Simulation summary

formula & system & theory & remark & q (E$_{VBM}$ ≤ E$_{F}$ ≤ E$_{CBM}$, Si$_{0.75}$Ge$_{0.25}$) [e] \\
\hline
Sn on Si's site near the interface of SiO2 on Si0.75Ge0.25(001) strained to Si & layer: amorphous SiO$_{2}$, distance from interface 1: 1.1 Å, bonded atoms: 4 O & HSE & one site in one model; shallow levels aren't counted & 0.00 \\